{"formula": "monoclinic Rb4IrO4", "sg": "C2/m, monoclinic", "xc": "DFT (PBEsol)", "net magnetization [μB/atom]": 0.33}
{"formula": "orthorhombic ordered Ba0.5Sr0.5GaF5", "sg": "Imm2, orthorhombic", "xc": "SG4", "remark": "doubtful: it includes the strain energy of another functional's geometry", "formation enthalpy [eV per atom]": -3.01}